Calculated properties

barium monoferrite (BaFe2S4)
functional: r2SCAN meta-GGA
largest principal effective mass of holes: 5.37 m0
separation ΔE between the top valence band and the next lower band at the hole band edge: 0.60 eV
minimum CB to CB+1 separation ΔE_min around the CBM: 0.06 eV
minimum energy spacing between the highest and second-highest valence bands near the band edge: 0.20 eV